Computed values

compound; system; functional; remark; r(Ir-H) [Å]; shortest Ir-Ir bond distance [Å]; largest bonded Ir–Ir distance [Å]
O-covered Ir(111) (0.25 ML, fcc sites, 2×2); "surface Ir atom (bonded to H and 9 Ir; 1.2 Å below the adsorbate-free surface's top heavy atom; one of 3 alike) beside intact adsorbed AlEt3, surface coverage 0.98 nm⁻²"; r2SCAN+rVV10; at best metastable, as a reacted form is lower; 1.93; 2.70; 2.73